DFT results

NbAs (I41md), free-standing 1.77 nm thick (001) film, 12 atomic layers, unlike faces with the top one Nb-terminated, with 8.3 H atoms/nm² adsorbed in an ordered layer on the top face by PBEsol + non-self-consistent spin-orbit coupling on rescaled r2SCAN geometries (remark: functionals differ widely on its moments) → N(EF) per atom of the conductor 0.414 states/(eV atom)
RuSi (Pm-3m), antisite disorder, long-range order parameter 0.91, where 1 is ordered and 0 random by PBEsol → electronic density of states at the Fermi energy, N(EF) 0.23 states/(eV atom), ΔE per atom with respect to the ideal crystal 0.129 eV/atom
titanium trialuminide (Al3Ti) (I4/mmm, #139), random vacancies on the Ti sublattice, D0₂₂-type, defect concentration 48% on the titanium sublattice, 12.0 per 100 sites overall by PBEsol (remark: many defects may have changed form on relaxing; a cell changed shape, which a film might not allow) → electronic density of states at the Fermi energy, N(EF) 0.46 states/(eV atom)
IrAl (Pm-3m), free-standing 0.64 nm thick (110) film, 3 atomic layers by PBEsol + non-self-consistent spin-orbit coupling on rescaled r2SCAN geometries → electronic density of states at the Fermi energy, N(EF) 0.515 states/(eV atom)
TiN (Fm-3m), free-standing 0.64 nm thick (100) film, 3 atomic layers, with 5.6 H atoms/nm² adsorbed in an ordered layer on the top face by PBEsol on rescaled r2SCAN geometries → N(EF) per atom of the conductor 0.328 states/(eV atom)
rhodium aluminide (RhAl) (Pm-3m, #221), random vacancies on the Rh sublattice, 6.1 defects per 100 lattice sites, i.e. 12% of the Rh sublattice by LDA on PBEsol geometries → electronic density of states at the Fermi energy, N(EF) 0.25 states/(eV atom)
ditantalum nitride (Ta2N) (P-3m1, #164), random vacancies on the N sublattice, 12.1 defects per 100 lattice sites, i.e. 36% of the N sublattice by PBEsol (remark: a cell changed shape, which a film might not allow) → electronic density of states at the Fermi energy, N(EF) 0.43 states/(eV atom)
hafnium disilicide (HfSi2) (Cmcm, #63), atomic site-swapping disorder, long-range order parameter S = 0.76, with 1 fully ordered and 0 fully disordered by PBEsol (remark: the lattice partly rebuilt itself on relaxing) → electronic density of states at the Fermi energy, N(EF) 0.33 states/(eV atom), ΔE per atom with respect to the ideal crystal 0.220 eV/atom
scandium trialuminide (Al3Sc) (Pm-3m, #221), freestanding nanowire (growth direction [111], diameter 1.68 nm), modeled as a periodic Al69Sc23 cell of 92 atoms by PBEsol on rescaled r2SCAN geometries → electronic density of states at the Fermi energy, N(EF) 0.486 states/(eV atom)
iridium (Ir) (Fm-3m, #225), C atoms randomly occupying interstitial sites, 12.0 defects per 100 lattice sites by r2SCAN on PBEsol geometries → electronic density of states at the Fermi energy, N(EF) 0.99 states/(eV atom)
Cu-Al compound CuAl (C2/m, #12), Al randomly substituted for Cu, 6.0 defects per 100 lattice sites, i.e. 12% of the Cu sublattice by r2SCAN on PBEsol geometries → electronic density of states at the Fermi energy, N(EF) 0.22 states/(eV atom)
hafnium monosilicide (HfSi) (Pnma, #62), Hf randomly substituted for Si, 6.2 defects per 100 lattice sites, i.e. 12% of the Si sublattice by r2SCAN on PBEsol geometries → electronic density of states at the Fermi energy, N(EF) 0.45 states/(eV atom)
rhodium silicide (RhSi) (P2_13, #198), random vacancies on the Rh sublattice, 6.2 defects per 100 lattice sites, i.e. 12% of the Rh sublattice by PBEsol → electronic density of states at the Fermi energy, N(EF) 0.21 states/(eV atom)
nickel monoaluminide (NiAl) (Pm-3m, #221), substrate-free layer, 0.74 nm thick, parallel to the (111) plane, 9 atomic planes, Al termination on each side, ordered O adsorption on the top surface at 7.1 atoms nm⁻² by r2SCAN → N(EF) per atom of the conductor 0.269 states/(eV atom)
ruthenium (Ru) (P6_3/mmc, #194), substrate-free layer, 2.35 nm thick, parallel to the (0001) plane, 11 ML thick by PBEsol on rescaled r2SCAN geometries → electronic density of states at the Fermi energy, N(EF) 0.854 states/(eV atom)
TiSi2 (Fddd), free-standing 0.64 nm thick (001) film, with a the shortest axis and c the longest, 3 atomic layers, with 5.1 H atoms/nm² adsorbed in an ordered layer on the top face by r2SCAN → N(EF) per atom of the conductor 0.501 states/(eV atom)
molybdenum disilicide (MoSi2) (I4/mmm, #139), substrate-free layer, 1.13 nm thick, parallel to the (110) plane, 5-atomic-layer slab, ordered N adsorption on the top side at a coverage of 5.6 × 10¹⁴ atoms/cm² by r2SCAN → N(EF) per atom of the conductor 0.295 states/(eV atom)
Rh2Si (Pnma), randomly placed Si vacancies, 6.2 per 100 lattice sites, or 19% of the Si sites by r2SCAN on PBEsol geometries (remark: the perfect host distorts too) → electronic density of states at the Fermi energy, N(EF) 0.68 states/(eV atom)
structurally amorphous Ta60Si15N25, melt-and-quench method by r2SCAN on PBEsol geometries (remark: a learned potential made the glass) → D(EF) 0.41 states/(eV atom)
niobium phosphide (NbP) (I4_1md, #109), substrate-free layer, 0.66 nm thick, parallel to the (112) plane, thickness: 6 atomic layers, surfaces: nonequivalent, top termination: Nb by PBEsol + non-self-consistent spin-orbit coupling on rescaled r2SCAN geometries (remark: functionals differ widely on its moments) → electronic density of states at the Fermi energy, N(EF) 1.06 states/(eV atom)
titanium aluminide (TiAl) (P4/mmm, #123), atomic site-swapping disorder, long-range order parameter S = 0.90, with 1 fully ordered and 0 fully disordered by PBEsol → electronic density of states at the Fermi energy, N(EF) 0.86 states/(eV atom), ΔE per atom with respect to the ideal crystal 0.025 eV/atom
TiC (Fm-3m), randomly placed Ti vacancies, 5.8 per 100 lattice sites, or 12% of the Ti sites by LDA on PBEsol geometries (remark: many defects may have changed form on relaxing; some light atoms bonded to each other) → electronic density of states at the Fermi energy, N(EF) 0.29 states/(eV atom)
nickel disilicide (NiSi2) (Fm-3m, #225), atomic site-swapping disorder, long-range order parameter S = 0.89, with 1 fully ordered and 0 fully disordered by LDA on PBEsol geometries → electronic density of states at the Fermi energy, N(EF) 0.27 states/(eV atom), ΔE per atom with respect to the ideal crystal 0.053 eV/atom
copper (Cu) (Fm-3m, #225), substrate-free layer, 0.21 nm thick, parallel to the (111) plane, 1 ML thick by r2SCAN → electronic density of states at the Fermi energy, N(EF) 0.262 states/(eV atom)
Co (P63/mmc), free-standing 0.93 nm diameter [10-10] nanowire, 28 atoms per repeat by RPBE on rescaled PBEsol geometries → electronic density of states at the Fermi energy, N(EF) 1.09 states/(eV atom)
Ru2Si (Pnma), free-standing 0.62 nm thick (001) film, 10 atomic layers, both faces Si-terminated and cut 0.24 Å above the next Ru layer by r2SCAN → electronic density of states at the Fermi energy, N(EF) 0.593 states/(eV atom)
niobium (Nb) (Im-3m, #229), freestanding nanowire (growth direction [111], diameter 1.24 nm), 19 atoms per period by PBEsol + non-self-consistent spin-orbit coupling on rescaled r2SCAN geometries (remark: functionals differ widely on its moments) → electronic density of states at the Fermi energy, N(EF) 1.25 states/(eV atom)
dinickel silicide (Ni2Si) (Pnma, #62), atomic site-swapping disorder, long-range order parameter S = 0.74, with 1 fully ordered and 0 fully disordered by PBEsol (remark: a cell changed shape, which a film might not allow) → electronic density of states at the Fermi energy, N(EF) 0.55 states/(eV atom), ΔE per atom with respect to the ideal crystal 0.149 eV/atom
ruthenium aluminide (RuAl) (Pm-3m, #221), substrate-free layer, 1.04 nm thick, parallel to the (100) plane, 7 atomic planes, Al termination on each side, ordered N adsorption on the top surface at 5.6 atoms nm⁻² by PBEsol on rescaled r2SCAN geometries → N(EF) per atom of the conductor 0.314 states/(eV atom)
Pd-Al compound PdAl (P2_13, #198), Pd randomly substituted for Al, 6.2 defects per 100 lattice sites, i.e. 12% of the Al sublattice by r2SCAN on PBEsol geometries → electronic density of states at the Fermi energy, N(EF) 0.34 states/(eV atom)
tantalum nitride (TaN) (P-6m2, #187), random vacancies on the Ta sublattice, 5.9 defects per 100 lattice sites, i.e. 12% of the Ta sublattice by PBEsol → electronic density of states at the Fermi energy, N(EF) 0.21 states/(eV atom)
structurally amorphous W80C20, melt-and-quench method by PBEsol (remark: a learned potential made the glass) → D(EF) 0.56 states/(eV atom)